Calculated properties

Within r²SCAN, PtAg$_{3}$ in Pm$\bar{3}$m (pressurized to 12 GPa) (remark: doubtful: the k-mesh, or the interpolation on it, may be too coarse) is found to have a density of states within about 0.2 eV of the Fermi energy of 0.260 states/eV per atom and an average electron speed at the Fermi level of 9.276 10⁵ m/s.